DFT results

[GGA-PBEsol] 4-atom Ag cluster on the bare m-HfO2(-111) surface, unreacted with the surface (remark: the same calculation in r2SCAN+rVV10 missed its lab check): energy of the heaped or upright form less the flat-lying form = 0.14 eV
[harmonic transition-state theory on rev-vdW-DF2] surface reaction NiCl2(ads) + H(ads) → NiCl(ads) + HCl(ads) on Ni-terminated δ-Ni2Si(100) in the b < a < c setting (remark: this method missed its lab check on barriers; the saddle has no imaginary mode on a rigid slab): log10 of the forward rate constant in s⁻¹ (200 °C, per site at unit coverages) = 1.4, log10 of the forward rate constant in s⁻¹ (300 °C, per site at unit coverages) = 3.5, log10 of the forward rate constant in s⁻¹ (400 °C, per site at unit coverages) = 5.0, log10 of the backward rate constant in s⁻¹ (300 °C, per site at unit coverages) = 10.4
[r²SCAN+rVV10] NH3 adsorbate on 4H-SiC(0001) with a complete Si–H termination layer, molecular adsorbate, areal density 1.02 nm⁻²: shortest nonbonded distance from adsorbate N to surface H = 2.81 Å, largest change in N-H bond length on adsorption = 0.001 Å
[HISS] substitutional fluorine impurity (F_O) in amorphous In-Ga-Zn-O of composition In:Ga:Zn = 2:1:3, O site with initial bond lengths O–In = 2.05, 2.28, 2.29 Å and O–Zn = 2.16 Å (remark: a learned potential made the glass; not checked against measurements; one site in one model; the ion has left its site, so it's more like an interstitial near a neutral vacancy): transition level below conduction band (+1/-1) = -1.11 eV